First-principles data

crystal; space group; theory; shortest distance from I to its first shell of neighbours [Å]; longest distance from I to its first shell of neighbours [Å]
SrIn2I4; C2/m; r2SCAN+rVV10; 3.231; 3.667
CdPbBr2I2; C2/m; HSE06+D3; 3.001; 3.235